First-principles data

When Y6InGaN8 in C2/m (+1.6% uniaxial strain parallel to [010]) is calculated with DFT (LDA), the longest In–X distance (X = first-shell neighbor) is 2.370 Å and the mean strain normal to the load axis is -0.424 %.
When PbHF in F-43m is calculated with DFT-PBE, the calculated bandgap is 0.17 eV.
When α-cristobalite SiO2 (uniaxially strained by -1.5% along [001], zero transverse strain) is calculated with DFT-PBE, the min. optical phonon freq. at Γ (imag. as negative) is 54.60 cm-1.
We ran DFT-PBE on a sheet of CrOI (remark: not the ground state) and found that its magnetization M is 1.00 μB/atom.
We ran vdW-DF-cx on Pb2LaNbO6 in Pmm2 (remark: doubtful) and found that its hole effective mass m_h* harmonically averaged over directions is 1.289 mₑ.
We ran DFT-PBE on HfTaFe4 in P6_3mc and found that its electronic density of states near the Fermi level (within about 0.4 eV) is 1.090 states/eV per atom, its degree of spin polarisation around E_F is -9.62 % and its highest spin moment of any atom is 1.688 μB.
When PbSi3C3Sn in Pmm2 is calculated with PET-OMAD-S (machine-learned potential), the formation energy per atom is 0.31 eV/atom.
When PdCuIn4 in I422 is calculated with DFT-PBEsol, the ρ_calc is 8.937 g/cm3, the average nearest-neighbor distance is 2.772 Å, the lattice parameter a is 6.605 Å, the lattice parameter c is 5.359 Å and the average nearest-neighbor distance at the 10-coordinate Pd site is 2.790 Å.
When CoCu in P63/mmc is calculated with DFT-PBEsol (remark: doubtful: it includes the strain energy of another functional's geometry), the formation energy per atom is 0.17 eV/atom.
When BaSrMn2O6 in P4/mmm (on the lattice of BaSrTa2O6) is calculated with DFT-PBEsol, the magnetization M is 0.63 μB/atom.
We ran DFT-PBE on CoNi6Al in P4/mmm (remark: doubtful: it includes the strain energy of another functional's geometry) and found that its formation energy per atom is -0.19 eV/atom.
When Sr2CuO3 in Immm is calculated with LAK (remark: doubtful: it includes the strain energy of another functional's geometry), the formation energy per atom is -2.37 eV/atom.